DFT results

Within DFT (r2SCAN), S substituting for Sb in InAl3P2Sb2 [Cmm2] (12.5% S) is found to have a calculated widest gap near the Fermi level of 0.308 eV and a calculated gap between filled and empty levels of 0.000 eV. A substitutional antimony impurity at the tellurium site (site 1 of 2) in Pt5S2Se6Te2 [P1] (1/4 substitution) was studied in HSE06+D3(BJ), where its substitution energy equals 0.01 eV. GaY3 [Cmmm] was studied in SG4, where its volume equals 27.0 Å³ per atom. Within hybrid DFT (HSE06), a (100)-oriented HgCu2SiS4 surface [I-42m] (8.1 Å thick layer) is found to have a calculated band gap of 0.00 eV. Within PET-MAD-S 1.6 (machine-learned potential), a (100)-oriented GaIr2Ti surface [I4/mmm] (6.1 Å thick layer) is found to have a surface energy of 2.41 J/m². A neutral aluminum-on-indium antisite defect in AlInMg [P4/nmm] (54-atom host supercell) was studied in hybrid DFT (HSE06) (remark: doubtful), where its density of states within about 0.4 eV of the Fermi level equals 0.409 states/eV per atom. Within HSE06+D3(BJ), a substitutional antimony impurity at the sulfur site (site 2 of 4) in W2NbTaS8 [P-6m2] (1/24 substitution) is found to have a density of states within about 0.4 eV of the Fermi level of 0.425 states/eV per atom. a (101)-oriented Ni5Co surface [P4/mmm] (4.8 Å thick layer) was studied in hybrid DFT (HSE06), where its calculated band gap equals 0.00 eV. K4Rb8AsP3 [Imm2] was studied in hybrid DFT (HSE06), where its mean distance from P to its 11 nearest neighbours equals 3.635 Å. GaInCdGeN4 [I-4] was studied in rSCAN, where its mean electron effective mass equals 0.11 electron masses. Within DFT (r2SCAN), SnPt4Zr4GeSi2 [Pm] is found to have a transverse speed of sound in a polycrystal of 2.657 km/s and an elastic Debye temperature of 327.1 K. A substitutional zinc impurity at the magnesium site in ZrHf2Mg [P4mm] (1/9 substitution) was studied in r²SCAN+SOC, where its density of states within about 0.4 eV of the Fermi level equals 0.882 states/eV per atom. Within RS-DDH, a neutral chlorine-on-bromine antisite defect (site 1 of 2) in InClBr2 [C2] (32-atom host supercell) is found to have a calculated widest gap near the Fermi level of 4.837 eV and a calculated gap between filled and empty levels of 4.837 eV. a (11-20)-oriented Sn2In2AuSb surface [R-3m] (10.8 Å thick layer) was studied in WC (remark: doubtful), where its density of states within about 0.2 eV of the Fermi level equals 0.546 states/eV per atom. a (11-20)-oriented GaZnAu4Sc2 surface [R-3m] (6.9 Å thick layer) was studied in hybrid DFT (HSE06), where its work function equals 4.13 eV. Ti2NiAs [P21/m] was studied in DFT (r2SCAN), where its lattice constant a equals 4.994 Å, its lattice constant b equals 3.565 Å, its lattice constant c equals 7.087 Å, its density equals 6.418 g/cm³, its mean distance to the nearest neighbour equals 2.447 Å and its β of the conventional cell equals 109.8 °.